{"formula": "PdRe3W3Ti3", "sg": "P4/mmm, #123", "xc": "r2SCAN", "elastic shear modulus [GPa]": 119, "Young's modulus of elasticity [GPa]": 310}
{"formula": "La5LiSi4ON10", "sg": "P1, #1", "xc": "r2SCAN", "elastic shear modulus [GPa]": 77, "Young's modulus of elasticity [GPa]": 196}
{"formula": "zinc-blende beryllium sulfide", "xc": "r2SCAN", "elastic shear modulus [GPa]": 69, "Young's modulus of elasticity [GPa]": 168}
{"formula": "Ta2Te", "sg": "P4/nmm, #129", "xc": "r2SCAN+rVV10", "elastic shear modulus [GPa]": 29, "Young's modulus of elasticity [GPa]": 77}
{"formula": "W3TeO12", "sg": "P1, #1", "xc": "r2SCAN", "elastic shear modulus [GPa]": 77, "Young's modulus of elasticity [GPa]": 165}
{"formula": "Cs2Ga2O7B2", "sg": "P-31c, #163", "xc": "r2SCAN", "elastic shear modulus [GPa]": 22, "Young's modulus of elasticity [GPa]": 57}
{"formula": "RaSi5PN9", "sg": "Cc, #9", "xc": "r2SCAN", "elastic shear modulus [GPa]": 116, "Young's modulus of elasticity [GPa]": 289}
{"formula": "TaKTe2", "sg": "P6_3/mmc, #194", "xc": "r2SCAN+rVV10", "elastic shear modulus [GPa]": 34, "Young's modulus of elasticity [GPa]": 84}
{"formula": "BiKTe2", "sg": "Fd-3m, #227", "xc": "r2SCAN", "elastic shear modulus [GPa]": 17, "Young's modulus of elasticity [GPa]": 44}
{"formula": "Pt2Te3S", "sg": "P-3m1, #164", "xc": "r2SCAN+rVV10", "elastic shear modulus [GPa]": 32, "Young's modulus of elasticity [GPa]": 79}
{"formula": "ScBiCa2O6", "sg": "P2_1/c, #14", "xc": "r2SCAN", "elastic shear modulus [GPa]": 80, "Young's modulus of elasticity [GPa]": 204}
{"formula": "BeKRbSiSe4", "sg": "F222, #22", "xc": "r2SCAN+rVV10", "elastic shear modulus [GPa]": 10, "Young's modulus of elasticity [GPa]": 26}